Formula & Symmetry & Functional & E$_f$ [eV atom⁻¹] \\
\hline
CrV$_2$S$_4$ & P$\bar{1}$ & SevenNet-0 (machine-learned potential) & -0.92 \\
Cs$_4$SnPb$_3$Br$_{12}$ & I4/m & DFT (PBEsol) & -1.40 \\